DFT results

When Ti₂AlC on top of InAs (100) is calculated with DFT-r2SCAN, the areal energy density of the interface is -0.246 J/m^2.
When Pt2Ge on AlGaAs2(001) is calculated with DFT-r2SCAN, the areal energy density of the interface is 0.228 J/m^2.
We ran DFT-r2SCAN on W on top of In₂AsP (110) and found that its areal energy density of the interface is 1.57 J/m^2.
We ran DFT-r2SCAN on Gd₃Si₅ on top of GaSb (100) and found that its areal energy density of the interface is 0.281 J/m^2.
We ran DFT-r2SCAN on Cu on top of InGaP₂ (001) and found that its areal energy density of the interface is 1.06 J/m^2.
We ran DFT-r2SCAN on Bi on top of Ge (100) and found that its areal energy density of the interface is 0.487 J/m^2.
We ran DFT-r2SCAN on Y on top of CdZnTe₂ (001) and found that its areal energy density of the interface is -2.21 J/m^2.
We ran DFT-r2SCAN on Li on top of Ga₂AsSb (001) and found that its areal energy density of the interface is -2.37 J/m^2.